Simulation summary

[r²SCAN] beta-Ga2O3 (C2/m) containing 3.2×10²¹ sulfur atoms per cubic centimeter in place of 5.56% of its oxygen atoms, periodic array of neutral dopants, site beside 3 Ga (1 of them tetrahedral), at the undoped r2SCAN lattice, no spin-orbit coupling (remark: not checked against measurements): ratio of free-carrier concentration in the host bands to dopant concentration = 0.00
[HSE06] β-gallium(III) oxide [C2/m], interstitial C, M_tot = 0 μ_B at q = +4, M_tot = 1 μ_B at q = +3 (remark: one charge is never the lowest (negative U); such energies were too low in their lab check): E_abs for electron photoemission to the conduction band from q = +3 (vertical) = 3.76 eV
[r²SCAN] amorphous InGaZnO4 quenched at 3 K/ps, In atom (bonded to 6 O; 2.61 Å from the defect) at interstitial H (charge +1; as a hydroxyl; nearest metals Zn at 2.3 Å, Ga at 2.4 Å, Zn at 2.4 Å, In at 2.6 Å and Zn at 2.7 Å) (remark: such values missed their lab check, which had only other elements; a learned potential made the glass): QCC C_Q for In-115 = -87 MHz, asymmetry parameter of the nuclear quadrupole interaction = 0.68
[optB88-vdW//r2SCAN+rVV10] bare (0001) face of ruthenium, reaction RuO4 → RuO3* + O* at a full inhibitor layer of aniline (bound by aniline → C6H6N* + ½ H2; 1.9 per nm²), less one molecule per cell,, 1.57 nm² periodic slab model (remark: not checked against measurements; an unconfirmed saddle): TS energy relative to separated reactants = -4.70 eV, E_TS(inhibited) − E_TS(uninhibited), each at its best site = -0.14 eV